Simulation summary

Within PBE0-D3(BJ)//ωB97X-D3(BJ), the gas-phase dissociative electron attachment e⁻ + TaCl4I → TaCl3I + Cl⁻ (remark: not checked against measurements) is found to have a 0 K thermochemical limit for the reaction of 0.07 eV. the gas-phase dissociative electron attachment e⁻ + SiMe2(NEtMe) → SiMe(NEtMe) + CH3⁻ was studied in PBE0-D3(BJ)//ωB97X-D3(BJ) (remark: not checked against measurements), where its 0 K thermochemical limit for the reaction equals 2.25 eV. the gas-phase dissociative ionization e⁻ + Si(NMe2)(OH) → Si(OH) + NMe2⁺ + 2 e⁻ was studied in r2SCAN-D4//ωB97X-D3(BJ) (remark: not checked against measurements; a ground state's spin is unsure; the ion is taken intact, though it has a lower isomer), where its 0 K thermochemical limit for the reaction equals 12.39 eV. the Cl⁻ + HfCl₂(OCH₂CF₃)⁺ (rearranged) ion-pair channel of gas-phase HfCl₃(OCH₂CF₃) under electron impact was studied in r2SCAN-D4//ωB97X-D3(BJ) (remark: not checked against measurements), where its 0 K thermochemical limit for the reaction equals 8.33 eV. the gas-phase dissociative ionization e⁻ + B(SiMe3)Cl2 → B(SiMe3)Cl⁺ + Cl + 2 e⁻ was studied in CCSD(T)//ωB97X-D3(BJ) (remark: not checked against measurements), where its 0 K thermochemical limit for the reaction equals 11.36 eV. Within CCSD(T)//ωB97X-D3(BJ), the gas-phase dissociative ionization e⁻ + SnH3(NHMe) → SnH2(NHMe)⁺ + H + 2 e⁻ (remark: not checked against measurements) is found to have a 0 K thermochemical limit for the reaction of 9.77 eV. the gas-phase dissociative electron attachment e⁻ + MgClI → MgI + Cl⁻ was studied in CCSD(T)//ωB97X-D3(BJ) (remark: not checked against measurements), where its 0 K thermochemical limit for the reaction equals 1.19 eV. Within PBE0-D3(BJ)//ωB97X-D3(BJ), the gas-phase dissociative ionization e⁻ + C3F3 → CF2C⁺ + CF + 2 e⁻ (parent molecule: trifluoropropargyl radical) (remark: not checked against measurements) is found to have a 0 K thermochemical limit for the reaction of 16.41 eV. Within CCSD(T)//ωB97X-D3(BJ), the gas-phase dissociative electron attachment e⁻ + WCpH → WH⁻ + Cp (remark: not checked against measurements) is found to have a 0 K thermochemical limit for the reaction of 3.14 eV. the process TaCl(g) + e⁻ → Ta⁺(g) + Cl(g) + 2e⁻ was studied in PBE0-D3(BJ)//ωB97X-D3(BJ) (remark: not checked against measurements; includes a large, rough spin-orbit shift; a ground state's spin is unsure; an atom's spin-orbit lowering may be too small), where its 0 K thermochemical limit for the reaction equals 11.72 eV. the gas-phase dissociative ionization e⁻ + InCl2(NMe2) → InCl(NMe2) + Cl⁺ + 2 e⁻ was studied in r2SCAN-D4//ωB97X-D3(BJ) (remark: not checked against measurements), where its 0 K thermochemical limit for the reaction equals 16.62 eV. the gas-phase dissociative electron attachment e⁻ + Te(vinyl)Cl → TeCl + C2H3⁻ was studied in r2SCAN-D4//ωB97X-D3(BJ) (remark: not checked against measurements), where its 0 K thermochemical limit for the reaction equals 1.99 eV. the gas-phase dissociative ionization e⁻ + PtCp(OH) → PtCp⁺ + OH + 2 e⁻ was studied in PBE0-D3(BJ)//ωB97X-D3(BJ) (remark: not checked against measurements; a ground state's spin is unsure), where its 0 K thermochemical limit for the reaction equals 10.81 eV. the gas-phase dissociative electron attachment e⁻ + AlBr3(OMe2) → AlBr2(OMe2) + Br⁻ was studied in ωB97M-V//ωB97X-D3(BJ) (remark: not checked against measurements), where its 0 K thermochemical limit for the reaction equals 1.35 eV. Within CCSD(T)//ωB97X-D3(BJ), the gas-phase ion-pair formation e⁻ + ReO3Me → ReO3⁻ + CH3⁺ + e⁻ (remark: not checked against measurements) is found to have a 0 K thermochemical limit for the reaction of 9.74 eV. Within CCSD(T)//ωB97X-D3(BJ), the gas-phase dissociative ionization e⁻ + IrBr(CO)2 → Ir(CO)2 + Br⁺ + 2 e⁻ (remark: not checked against measurements; includes a large, rough spin-orbit shift) is found to have a 0 K thermochemical limit for the reaction of 15.09 eV. the gas-phase dissociative ionization e⁻ + Pt(MeCp)Me → Pt(MeCp) + CH3⁺ + 2 e⁻ was studied in r2SCAN-D4//ωB97X-D3(BJ) (remark: not checked against measurements; a ground state's spin is unsure), where its 0 K thermochemical limit for the reaction equals 12.79 eV. the gas-phase dissociative electron attachment e⁻ + SbEtCl2 → SbEtCl⁻ + Cl was studied in B2GP-PLYP-D3(BJ)//ωB97X-D3(BJ) (remark: not checked against measurements), where its 0 K thermochemical limit for the reaction equals 2.05 eV. Within B2GP-PLYP-D3(BJ)//ωB97X-D3(BJ), the gas-phase dissociative ionization e⁻ + SeMe(CF3) → Se(CF3) + CH3⁺ + 2 e⁻ (remark: not checked against measurements) is found to have a 0 K thermochemical limit for the reaction of 12.52 eV. Within B2GP-PLYP-D3(BJ)//ωB97X-D3(BJ), dissociative electron attachment to gas-phase C₂F₅Cl yielding CF₃CFCl⁻ + F (parent molecule: chloropentafluoroethane) (remark: not checked against measurements) is found to have a 0 K thermochemical limit for the reaction of 2.86 eV. Within ωB97M-V//ωB97X-D3(BJ), the EI fragmentation V(OH)₄ + e⁻ → [OH]⁺ + V(OH)₃ + 2e⁻ (gas phase) (remark: not checked against measurements) is found to have a 0 K thermochemical limit for the reaction of 16.74 eV. Within r2SCAN-D4//ωB97X-D3(BJ), the EI fragmentation SiH₂(PH₃) + e⁻ → [PH₃]⁺ + SiH₂ + 2e⁻ (gas phase) (remark: not checked against measurements) is found to have a 0 K thermochemical limit for the reaction of 10.93 eV. Within r2SCAN-D4//ωB97X-D3(BJ), the RuOCl + Cl⁺ + 2e⁻ channel in the electron ionization of gas-phase RuOCl₂ (remark: not checked against measurements; a ground state's spin is unsure) is found to have a 0 K thermochemical limit for the reaction of 16.65 eV. Within PBE0-D3(BJ)//ωB97X-D3(BJ), the gas-phase dissociative electron attachment e⁻ + AuMe(CNMe) → Au(CNMe)⁻ (as loosely held pieces) + CH3 (CNMe: methyl isocyanide) (remark: not checked against measurements) is found to have a 0 K thermochemical limit for the reaction of 1.89 eV.